DFT results

NbHTeSe (R3m)
functional: r²SCAN+rVV10
magnitude of the H quadrupole coupling constant: 0.042 MHz
highest H NQR frequency: 0.031 MHz
electric field gradient V$_{zz}$ at Te: -8.56 ×10²¹ V/m²
η$_{Q}$(Te): 0.00
electric field gradient V$_{zz}$ at Se: -3.06 ×10²¹ V/m²
η$_{Q}$(Se): 0.00

LaPdSi2 (Cmcm)
functional: DFT (r2SCAN)
magnitude of the Pd quadrupole coupling constant: 39.6 MHz
highest Pd NQR frequency: 11.2 MHz

TiNbSn$_{4}$ (I4/mcm, #140)
functional: DFT (r2SCAN)
magnitude of the Nb quadrupole coupling constant: 38.7 MHz
highest Nb NQR frequency: 6.45 MHz
electric field gradient V$_{zz}$ at Sn: -23.1 ×10²¹ V/m²
η$_{Q}$(Sn): 0.40

RuNiLa2O6 (R-3, #148)
functional: r²SCAN+U
magnitude of the Ni quadrupole coupling constant: 0.893 MHz
highest Ni NQR frequency: 0.450 MHz
electric field gradient V$_{zz}$ at Ru: -17.4 ×10²¹ V/m²
η$_{Q}$(Ru): 0.01
magnitude of the Ru quadrupole coupling constant: 194 MHz
highest Ru NQR frequency: 58.2 MHz

CaCrF$_{5}$ (P2$_{1}$/c, #14)
functional: r²SCAN+U
magnitude of the Cr quadrupole coupling constant: 18.0 MHz
highest Cr NQR frequency: 9.01 MHz

C$_{4}$H$_{12}$N$_{2}$O$_{6}$V$_{2}$ (P2$_{1}$/c, #14)
functional: r²SCAN+U+rVV10
magnitude of the V quadrupole coupling constant: 4.68 MHz
highest V NQR frequency: 0.985 MHz

Rb2RuCl4F2 (C2/m)
functional: r²SCAN+rVV10
magnitude of the Ru quadrupole coupling constant: 183 MHz
highest Ru NQR frequency: 54.9 MHz
electric field gradient V$_{zz}$ at F: 12.0 ×10²¹ V/m²
η$_{Q}$(F): 0.03

Rb3Ta2NCl10 (I4/mmm)
functional: r²SCAN+rVV10
magnitude of the N quadrupole coupling constant: 2.13 MHz
highest N NQR frequency: 1.59 MHz

ZrNbCr (Imma, #74)
functional: DFT (r2SCAN)
magnitude of the Nb quadrupole coupling constant: 31.2 MHz
highest Nb NQR frequency: 4.77 MHz
electric field gradient V$_{zz}$ at Cr: 1.14 ×10²¹ V/m²
η$_{Q}$(Cr): 0.96
magnitude of the Cr quadrupole coupling constant: 4.14 MHz
highest Cr NQR frequency: 2.36 MHz

Hf$_{2}$Ru$_{5}$AlB$_{2}$ (P4/mbm, #127)
functional: DFT (r2SCAN)
magnitude of the Al quadrupole coupling constant: 2.85 MHz
highest Al NQR frequency: 0.854 MHz
electric field gradient V$_{zz}$ at B: 0.13 ×10²¹ V/m²
η$_{Q}$(B): 0.29
magnitude of the B quadrupole coupling constant: 0.128 MHz
highest B NQR frequency: 0.065 MHz

Ni$_{4}$PtCu$_{4}$ (I4/mmm, #139)
functional: DFT (r2SCAN)
magnitude of the Cu quadrupole coupling constant: 3.26 MHz
highest Cu NQR frequency: 1.77 MHz

Sr2Mg3ZnSn4 (P-4m2)
functional: DFT (r2SCAN)
magnitude of the Zn quadrupole coupling constant: 2.07 MHz
highest Zn NQR frequency: 0.620 MHz

GdSc(BO$_{3}$)$_{2}$ (R-3, #148)
functional: DFT (r2SCAN)
magnitude of the Sc quadrupole coupling constant: 8.32 MHz
highest Sc NQR frequency: 1.78 MHz
electric field gradient V$_{zz}$ at B: 2.74 ×10²¹ V/m²
η$_{Q}$(B): 0.00
magnitude of the B quadrupole coupling constant: 2.69 MHz
highest B NQR frequency: 1.34 MHz

Ba3Mn2ZrO9 (P63/mmc)
functional: r²SCAN+U
magnitude of the Zr quadrupole coupling constant: 7.40 MHz
highest Zr NQR frequency: 2.22 MHz

BaSr$_{2}$Ag$_{3}$ (P4/mmm, #123)
functional: DFT (r2SCAN)
magnitude of the Sr quadrupole coupling constant: 12.9 MHz
highest Sr NQR frequency: 2.15 MHz

BiAc2HO (I-4m2, #119)
functional: DFT (r2SCAN)
magnitude of the H quadrupole coupling constant: 0.0032 MHz
highest H NQR frequency: 0.0024 MHz